[LAK on r²SCAN geometries] amorphous InGaZnO4 quenched at 270 K/ps, O atom (bonded to 2 In and 1 Ga; 3.76 Å from the defect) at an O vacancy (charge +2; the missing O was bonded to 2 In, 1 Ga and 1 Zn; nearest metals In at 2.3 Å, Zn at 2.5 Å, In at 3.0 Å, Ga at 3.3 Å and Ga at 3.4 Å) (remark: such values missed their lab check; a learned potential made the glass; includes a lasting rearrangement of the glass): nuclear quadrupole coupling constant C_Q of ¹⁷O = 4.66 MHz